* monoclinic HfO2 (space group P2_1/c), complex of a Ba substitutional on Hf and a H interstitial defect, μ_tot(q = +1) = 0 μB, μ_tot(q = 0) = 1 μB: DD-r2SCAN (remark: one charge is never the lowest (negative U)) generalised configuration coordinate offset ΔQ between the +1 and 0 charge states 4.62 amu^½ Å, maximum atomic displacement between charge states +1 and 0 0.44 Å
* regular Zn-O bond near the interface of amorphous Al2O3 on ZnO(11-20), 0.1 Å into the ZnO from interface 1, total charge 0, reaction: Zn-O + H2 → Zn-H + H-O: r2SCAN+rVV10 (remark: one path at one site in one model; the reactants have a lower arrangement; not checked against measurements) energy of the reaction-path starting point relative to the neutral site and H2 at infinite separation 2.18 eV
* H-terminated Si(110) (one H per surface Si atom), etch step (*Si)(*SiH)SiI2 → the surface without it + SiI2(g) (SiI2 leaving; once the site has reacted with 1 HI), 1.25 nm² supercell: HSE06-D3(BJ)//r2SCAN+rVV10 (remark: r2SCAN+rVV10 missed its lab check on barriers) E_act 1.48 eV, reverse activation barrier with respect to the adsorbed final state 0.90 eV
* vacant O site near the interface of orthorhombic-phase Hf0.5Zr0.5O2(100) on amorphous Al2O3, 1.3 Å into the amorphous Al2O3 from interface 1, total charge 0, reaction: the O vacancy + H2 → 2 H on its cations: RPBE (remark: one path at one site in one model; the H2 is bound to the site; not checked against measurements) reverse barrier 2.04 eV
* splitting of surface-bound SiBrCH3 into surface-bound SiCH3 and one bromine adatom on the silicon/titanium-terminated (131) face of C54 TiSi2 (a-axis shortest, c-axis longest): harmonic transition-state theory on r2SCAN+rVV10//rev-vdW-DF2 (remark: the same calculation in rev-vdW-DF2 missed its lab check on barriers) log10 of the forward rate constant in s⁻¹ at 200 °C 11.7, log10 of the forward rate constant in s⁻¹ at 300 °C 11.8, log10 of the forward rate constant in s⁻¹ at 400 °C 11.8, log10 of the reverse rate constant in s⁻¹ at 300 °C, per site at unit coverages 1.8
* GaN, complex of a Mn substitutional on Ga and a F interstitial defect, charge +1, spin 1, about Cs symmetry, nucleus: Mn with 1 F at 1.85 Å and 4 N at 1.87 to 1.91 Å, part of the defect and with the most spin: PBEsol on HSE06 geometries (remark: not checked against measurements; may be spin-contaminated) manganese-55 quadrupolar coupling constant -60.3 MHz
* AlN (space group P63mc), interstitial O at the threading mixed (a+c) dislocation, Burgers vector 1/3⟨11-23⟩, line along [0001], glide plane (1-100), lowest core structure found, one defect per 10.0 Å of line: HSE06 on r2SCAN geometries (remark: not checked against measurements) bulk defect level (0/-2) above Ev 3.32 eV
* trigonal Te (space group P3121), Sb on Te's site, with the pure elements as reservoirs: HSE06 (remark: an unsure finite-size correction; not checked against measurements) midgap formation energy 0.14 eV